Computed values

We ran DFT-r2SCAN on an O atom (bonded to 2 In, 1 Ga and 1 Zn; 3.94 Å from the defect) at an O vacancy holding one H (charge +1; as H on metal; the missing O was bonded to 2 Ga and 1 Zn; nearest metals Ga at 1.8 Å, Ga at 2.0 Å, Zn at 2.7 Å, Zn at 2.9 Å and Zn at 3.2 Å) in amorphous InGaZnO4 generated with a cooling rate of 3 K/ps (remark: not checked against measurements; a learned potential made the glass; without the cell's charged background, about 0.2 eV higher per unit of positive charge; with the core hole its sign may differ) and found that its initial-state O 1s core-level binding energy shift relative to the O average in the defect-free film is 0.07 eV and its initial-state contribution to the O 1s binding energy shift, referenced to the same atom with no defect present is -0.29 eV.